amorphous Al2O3 surface at a coverage of 7.2 OH per nm², C atom (bonded to 3 H and C; 2.6 Å above the adsorbate-free surface's top heavy atom) of intact adsorbed Zr(NEtMe)4, surface coverage 0.45 nm⁻² | r2SCAN ΔSCF on r2SCAN+rVV10 geometries (remark: its lab check passed, but had no case like this; one small patch, and a learned potential made the glass; the surface is metastable, as it has a lower form; at best metastable, as a reacted form is lower; a bond of the surface opens) | C 1s binding energy (referenced to the vacuum level of the adsorbate-free surface, calibrated to one measured line): 289.71 eV
α-cristobalite SiO2(101) with 4.9 single silanols per nm², C atom (in a molecule with no bond to the surface; bonded to 3 H and C; one of 3 alike) of intact adsorbed tBuOH, coverage 0.61 per nm² | PBEsol ΔSCF on r2SCAN+rVV10 geometries (remark: its lab check passed, but had no case like this) | C 1s binding energy (referenced to the vacuum level of the adsorbate-free surface, calibrated to one measured line): 290.62 eV
OH-terminated m-ZrO2(-111) (4.5 bridging OH nm⁻²), C atom (bonded to 3 H and C) of intact adsorbed BuOH, surface coverage 0.75 nm⁻² | HSE06 ΔSCF on r2SCAN+rVV10 geometries (remark: its lab check passed, but had no case like this; a bond of the surface opens) | C 1s binding energy (referenced to the vacuum level of the adsorbate-free surface, calibrated to one measured line): 289.79 eV
clean β-Si3N4(0001) surface, C atom (bonded to H and 2 C, and to N of the surface) of intact adsorbed Ru(EtCp)2, surface coverage 0.67 nm⁻² | PBEsol ΔSCF on r2SCAN+rVV10 geometries (remark: its lab check passed, but had no case like this; the surface is metastable, as it has a lower form; partly dissociated, with a bond stretched by over 18%) | C 1s binding energy (referenced to the vacuum level of the adsorbate-free surface, calibrated to one measured line): 291.32 eV